- Ga1 Ir1 Sr1 [No. 187]: DFT-r2SCAN Fermi-level DOS projected onto Sr 4d orbitals (per eV per Sr atom) 0.22, Fermi-level DOS projected onto Ir 5d orbitals (per eV per Ir atom) 0.39, Fermi-level DOS projected onto Ga 4s orbitals (per eV per Ga atom) 0.049, Fermi-level DOS projected onto Ga 4p orbitals (per eV per Ga atom) 0.36
- Ba2 Ga4 Ge1 In3 [No. 115]: DFT-r2SCAN Fermi-level DOS projected onto Ge 4p orbitals (per eV per Ge atom) 0.28